Simulation summary

an independent-particle absorption spectrum (PBEsol, shifted to HSE06's gap) predicts that triclinic Cs2O7S2 (#1) (gap: HSE06, wavelength: 589, thickness: 500) has a computed energy of the absorption threshold above the fundamental gap of 1.15 eV, a spread of the absorption onset energy E_onset between polarisations of 0.25 eV, an abs. coeff. (589 nm) of 0.00 per μm, a photovoltaic efficiency limit for an absorber thickness of 500 nm of 0.0 %, a 589 nm refractive index of 1.56 and a refractive-index anisotropy at 589 nm of 0.011.
an independent-particle absorption spectrum (r2SCAN+rVV10, shifted to HSE06's gap) predicts that triclinic SbTe3Tl3 (#1) (gap: HSE06, wavelength: 589, thickness: 500) has a computed energy of the absorption threshold above the fundamental gap of 0.48 eV, a spread of the absorption onset energy E_onset between polarisations of 0.24 eV, an abs. coeff. (589 nm) of 69.08 per μm, a photovoltaic efficiency limit for an absorber thickness of 500 nm of 18.4 %, a 589 nm refractive index of 5.25 and a refractive-index anisotropy at 589 nm of 1.185.
an independent-particle absorption spectrum (r2SCAN+rVV10, shifted to HSE06's gap) gives hexagonal AcCl3 (#176) (gap: HSE06, wavelength: 589, thickness: 500) a computed energy of the absorption threshold above the fundamental gap of 0.55 eV, a spread of the absorption onset energy E_onset between polarisations of 0.18 eV, an abs. coeff. (589 nm) of 0.00 per μm, a photovoltaic efficiency limit for an absorber thickness of 500 nm of 0.0 %, a 589 nm refractive index of 1.86 and a refractive-index anisotropy at 589 nm of 0.030.
an independent-particle absorption spectrum (r2SCAN+rVV10, shifted to HSE06's gap) predicts that SiBr2Cl4 (C2) (gap: HSE06, wavelength: 366, thickness: 500) has a computed energy of the absorption threshold above the fundamental gap of 0.00 eV, a spread of the absorption onset energy E_onset between polarisations of 4.55 eV, an abs. coeff. (366 nm) of 0.74 per μm and a photovoltaic efficiency limit for an absorber thickness of 500 nm of 21.4 %.
an independent-particle absorption spectrum (r2SCAN, shifted to HSE06's gap) gives tetragonal C4O4Zn (#82) (gap: HSE06, wavelength: 589, thickness: 500) a computed energy of the absorption threshold above the fundamental gap of 0.33 eV, a 589 nm refractive index of 1.93 and a refractive-index anisotropy at 589 nm of 0.618.
an independent-particle absorption spectrum (r2SCAN+rVV10, shifted to HSE06's gap) predicts that triclinic O8S3 (#1) (gap: HSE06, wavelength: 589, thickness: 500) has a computed energy of the absorption threshold above the fundamental gap of 0.17 eV, a spread of the absorption onset energy E_onset between polarisations of 0.09 eV, an abs. coeff. (589 nm) of 0.00 per μm, a photovoltaic efficiency limit for an absorber thickness of 500 nm of 0.0 %, a 589 nm refractive index of 1.66 and a refractive-index anisotropy at 589 nm of 0.138.
an independent-particle absorption spectrum (r2SCAN, shifted to G0W0's gap) predicts that orthorhombic CdGeMgSe4 (#62) (gap: G0W0, wavelength: 589, thickness: 500) has a computed energy of the absorption threshold above the fundamental gap of 0.45 eV, a 589 nm refractive index of 2.72 and a refractive-index anisotropy at 589 nm of 0.168.
an independent-particle absorption spectrum (r2SCAN, shifted to HSE06's gap) gives NbOBr2 (C2/m) (gap: HSE06, wavelength: 589, thickness: 500) a computed energy of the absorption threshold above the fundamental gap of 0.45 eV, a 589 nm refractive index of 2.61 and a refractive-index anisotropy at 589 nm of 0.624.
an independent-particle absorption spectrum (r2SCAN, shifted to G0W0's gap) predicts that monoclinic As2P3Sc (#11) (gap: G0W0, wavelength: 1064, thickness: 500) has a computed energy of the absorption threshold above the fundamental gap of 0.60 eV, an abs. coeff. (1064 nm) of 1.25 per μm, a 1064 nm refractive index of 4.19 and a refractive-index anisotropy at 1064 nm of 0.573.
an independent-particle absorption spectrum (r2SCAN+rVV10, shifted to HSE06's gap) predicts that monoclinic AuCaCl3 (#10) (gap: HSE06, wavelength: 589, thickness: 500) has a computed energy of the absorption threshold above the fundamental gap of 0.58 eV, a 589 nm refractive index of 1.81 and a refractive-index anisotropy at 589 nm of 0.186.
an independent-particle absorption spectrum (r2SCAN+rVV10, shifted to HSE06's gap) predicts that orthorhombic As2CsPdTl (#63) (gap: HSE06, wavelength: 589, thickness: 500) has a computed energy of the absorption threshold above the fundamental gap of 0.19 eV.
r2SCAN predicts that tetragonal F6HfHg (#87) (gap: own, wavelength: 589, thickness: 500) has a computed energy of the absorption threshold above the fundamental gap of 0.59 eV, a computed Kane energy E_P of the lowest direct interband transition of 0.13 eV, a spread of the absorption onset energy E_onset between polarisations of 0.04 eV, an abs. coeff. (589 nm) of 0.00 per μm, a photovoltaic efficiency limit for an absorber thickness of 500 nm of 0.0 % and a 589 nm refractive index of 1.53.
an independent-particle absorption spectrum (r2SCAN, shifted to HSE06's gap) predicts that tetragonal O23Sb16 (#113) (gap: HSE06, wavelength: 589, thickness: 500) has a computed energy of the absorption threshold above the fundamental gap of 0.24 eV, a 589 nm refractive index of 2.22 and a refractive-index anisotropy at 589 nm of 0.061.
an independent-particle absorption spectrum (PBE, shifted to HSE06's gap) predicts that tetragonal HgK2S4Si (#82) (gap: HSE06, wavelength: 1064, thickness: 500) has a computed energy of the absorption threshold above the fundamental gap of 0.23 eV, a spread of the absorption onset energy E_onset between polarisations of 0.32 eV, an abs. coeff. (1064 nm) of 0.00 per μm, a photovoltaic efficiency limit for an absorber thickness of 500 nm of 2.5 %, a 1064 nm refractive index of 2.23 and a refractive-index anisotropy at 1064 nm of 0.146.
r2SCAN predicts that SrRe2O8 (P4/nnc) (gap: own, wavelength: 589, thickness: 500) has a computed energy of the absorption threshold above the fundamental gap of 0.15 eV, a computed Kane energy E_P of the lowest direct interband transition of 0.19 eV, a 589 nm refractive index of 1.89 and a refractive-index anisotropy at 589 nm of 0.006.
an independent-particle absorption spectrum (r2SCAN+rVV10, shifted to HSE06's gap) gives monoclinic ClOSW (#5) (gap: HSE06, wavelength: 589, thickness: 500) a computed energy of the absorption threshold above the fundamental gap of 0.94 eV, a spread of the absorption onset energy E_onset between polarisations of 0.07 eV, an abs. coeff. (589 nm) of 0.15 per μm, a photovoltaic efficiency limit for an absorber thickness of 500 nm of 8.4 %, a 589 nm refractive index of 2.80 and a refractive-index anisotropy at 589 nm of 0.355.
an independent-particle absorption spectrum (r2SCAN+rVV10, shifted to HSE06's gap) predicts that monoclinic AuCl3Rb (#12) has a computed energy of the absorption threshold above the fundamental gap of 0.09 eV.
an independent-particle absorption spectrum (r2SCAN+rVV10, shifted to G0W0's gap) predicts that AlGeO3 (P-31m) has a computed energy of the absorption threshold above the fundamental gap of 0.02 eV.
r2SCAN gives tetragonal Ag2AsK (#129) (gap: own, wavelength: 589, thickness: 500) a computed energy of the absorption threshold above the fundamental gap of 0.07 eV, a computed Kane energy E_P of the lowest direct interband transition of 7.40 eV, a 589 nm refractive index of 3.37 and a refractive-index anisotropy at 589 nm of 0.467.
an independent-particle absorption spectrum (r2SCAN+rVV10, shifted to HSE06's gap) gives monoclinic AuI3Rb (#12) a computed energy of the absorption threshold above the fundamental gap of 0.07 eV.
an independent-particle absorption spectrum (r2SCAN, shifted to HSE06's gap) predicts that InGa3Se6 (P1) (gap: HSE06, wavelength: 1550, thickness: 500) has a computed energy of the absorption threshold above the fundamental gap of 0.15 eV, a 1550 nm refractive index of 2.64 and a refractive-index anisotropy at 1550 nm of 0.027.
r2SCAN gives rhombohedral MgNiO3 (#148) (gap: own, wavelength: 589, thickness: 500) a computed energy of the absorption threshold above the fundamental gap of 0.10 eV, a spread of the absorption onset energy E_onset between polarisations of 0.00 eV, an abs. coeff. (589 nm) of 31.50 per μm and a photovoltaic efficiency limit for an absorber thickness of 500 nm of 26.6 %.
r2SCAN gives rhombohedral ClNbSe (#160) (gap: own, wavelength: 589, thickness: 500) a computed energy of the absorption threshold above the fundamental gap of 0.28 eV, a computed Kane energy E_P of the lowest direct interband transition of 0.66 eV, a spread of the absorption onset energy E_onset between polarisations of 0.14 eV, an abs. coeff. (589 nm) of 29.41 per μm, a photovoltaic efficiency limit for an absorber thickness of 500 nm of 24.5 % and a 589 nm refractive index of 4.02.
an independent-particle absorption spectrum (r2SCAN+rVV10, shifted to G0W0's gap) gives hexagonal AlInO3 (#194) a computed energy of the absorption threshold above the fundamental gap of 0.43 eV.